Compound	Symmetry	Case	Method	Result	experiment
Pb2SnTiO6	R3m, rhombohedral	uniaxial strain ε = -1.6% along [0001]	LDA	mean electron effective mass 0.81 m_e	-
Ga2PAs	Cm	-	PBE0@PBE	theoretical smallest direct gap 2.128 eV	GaP0.5As0.5 (alloy, F-43m): smallest direct gap = 2.04 eV (polycrystal, 1e+17 carriers per cm³, 300 K, electroreflectance)